{"compound": "Rb2CdGeTe4", "space_group": "I-42m", "method": "r2SCAN+rVV10", "theoretical bandgap energy [eV]": 0.85}
{"compound": "BiTe₂ (bismuth telluride)", "space_group": "C2/m", "method": "r2SCAN+rVV10", "enthalpy of formation [eV/atom]": -0.06}